First-principles data

* gaseous Cr(CO)5, name: pentacarbonylchromium: B2GP-PLYP-D3(BJ)//ωB97X-D3(BJ) (remark: this method's mean absolute error is over its lab check's limit; a ground state's spin is unsure) adiabatic ionization energy 8.86 eV
* gaseous SeH(tBu), name: (tert-butyl)hydridoselenium: B2GP-PLYP-D3(BJ)//ωB97X-D3(BJ) (remark: not checked against measurements) adiabatic ionization energy 8.47 eV
* gaseous CH2NO2: ωB97M-V//ωB97X-D3(BJ) (remark: not checked against measurements) adiabatic ionization energy (the cation is rearranged) 9.17 eV
* gaseous C5HF6 (SMILES F[C]1C(F)=CC(F)(F)C1(F)F): ωB97M-V//ωB97X-D3(BJ) (remark: not checked against measurements) adiabatic ionization energy 8.83 eV
* gaseous PtO(OH), name: hydroxooxoplatinum: r2SCAN-D4//ωB97X-D3(BJ) (remark: not checked against measurements; the double hybrid and the other functionals disagree) adiabatic ionization energy 9.72 eV
* gaseous BMe2, name: dimethylboron: CCSD(T)//ωB97X-D3(BJ) adiabatic ionization energy 6.07 eV
* gaseous Zn(OiPr), name: isopropoxozinc: B2GP-PLYP-D3(BJ)//ωB97X-D3(BJ) (remark: not checked against measurements; the ion is at best metastable) adiabatic ionization energy 8.06 eV
* gaseous GeH2FCl, name: chlorofluorogermane: B2GP-PLYP-D3(BJ)//ωB97X-D3(BJ) (remark: not checked against measurements) adiabatic ionization energy 11.44 eV, adiabatic electron affinity 0.56 eV, anion vertical detachment energy 2.81 eV
* gaseous Ti(NMe2), name: (dimethylamido)titanium: B2GP-PLYP-D3(BJ)//ωB97X-D3(BJ) (remark: not checked against measurements; a ground state's spin is unsure; an electronic state is unsure) adiabatic ionization energy 5.89 eV
* gaseous NbO2Br, name: bromodioxoniobium: B2GP-PLYP-D3(BJ)//ωB97X-D3(BJ) (remark: not checked against measurements) adiabatic ionization energy 10.79 eV, vertical electron affinity 2.13 eV, adiabatic electron affinity 2.35 eV, anion vertical detachment energy 2.42 eV
* gaseous GaMe2(NEt2), name: (diethylamido)dimethylgallium: r2SCAN-D4//ωB97X-D3(BJ) (remark: not checked against measurements) adiabatic ionization energy 7.04 eV
* gaseous SiHNH: ωB97M-V//ωB97X-D3(BJ) (remark: not checked against measurements) adiabatic ionization energy (the cation is rearranged) 5.77 eV
* gaseous WMe3, name: trimethyltungsten: ωB97M-V//ωB97X-D3(BJ) (remark: not checked against measurements; a ground state's spin is unsure) adiabatic ionization energy 6.92 eV
* gaseous Br2, name: bromine: r2SCAN-D4//ωB97X-D3(BJ) adiabatic ionization energy 10.24 eV
* gaseous BClI2, name: chlorodiiodoborane: r2SCAN-D4//ωB97X-D3(BJ) (remark: not checked against measurements) adiabatic ionization energy (the cation is rearranged) 9.16 eV, vertical electron affinity 0.76 eV, adiabatic electron affinity 1.24 eV, anion vertical detachment energy 2.06 eV
* gaseous LaClI, name: chloroiodolanthanum: ωB97M-V//ωB97X-D3(BJ) (remark: not checked against measurements) adiabatic ionization energy 5.90 eV